Calculated properties

formula  system  theory  remark  binding energy to a neighbouring Pd vacancy (positive if they attract) [eV]
Si_Pd in a-Pd80Si20  mean over sites  PBEsol on r2SCAN geometries  not checked against measurements; a learned potential made the glass; some hops differ from the host atom's; only 2 sites gave a value; sites were chosen for an easy hop of the host's atom  0.52